| formula | symmetry | case | functional | remark | principal ¹⁷⁷Hf hyperfine value (smallest in size) [MHz] | principal ¹⁷⁷Hf hyperfine value (middle in size) [MHz] | principal ¹⁷⁷Hf hyperfine value (largest in size) [MHz] |
|---|---|---|---|---|---|---|---|
| monoclinic HfO2 | P2_1/c, #14 | defect pair of a S dopant on an O site and the Cu interstitial, charge +2, spin 1/2, on the O site with 3 Hf at a mean 2.08 Å, about C1 symmetry, nucleus: Hf with 7 O at 2.06 to 2.21 Å and 1 Cu at 2.61 Å, 2.61 Å from the atom with the most spin | HSE06 | hardly checked against measurements for such a metal; the isotropic part lacks core polarization | -4.26 | -4.59 | -5.16 |